Computed values

formula  case  functional  remark  result
a free-standing (010) film of 6 cation layers cut from monoclinic (P21/c) Hf0.5Zr0.5O2  Hf and Zr in alternate planes, at -3% biaxial strain, bare  r2SCAN+rVV10  not checked against measurements  surface formation energy (mean of both faces, relative to the equally strained crystal) 1.73 J m-2; formation energy from unstrained monoclinic (P21/c) bulk 499.6 meV per cation; bulk energy change from the unstrained monoclinic (P21/c) phase to the parent crystal at the slab's strain 51.2 meV per cation; absolute difference in E_vac between the top and bottom surfaces 0.04 eV
unsupported (100) nanosheet comprising 5 cationic layers of orthorhombic Pbcn-ZrO₂  indexed on a 5.0 × 5.6 × 5.2 Å cell, bare  PBEsol on r2SCAN+rVV10 geometries  not checked against measurements; the Pbcn crystal isn't quite a minimum; it may have no barrier to the lower form; only metastable  surface formation energy (mean of both faces) 1.80 J m-2; relative energy ΔE referenced to monoclinic P21/c bulk 813.0 meV per cation; absolute difference in E_vac between the top and bottom surfaces 0.00 eV
slab model of the monoclinic HfO₂ (1̄01) surface (P21/c, free-standing, 8 cation layers)  at -1.5% biaxial strain, bare  one-shot HSE06 on r2SCAN+rVV10 orbitals and geometries  not checked against measurements  surface formation energy (mean of both faces, relative to the equally strained crystal) 1.44 J m-2; formation energy from unstrained monoclinic (P21/c) bulk 395.5 meV per cation; bulk energy change from the unstrained monoclinic (P21/c) phase to the parent crystal at the slab's strain 16.3 meV per cation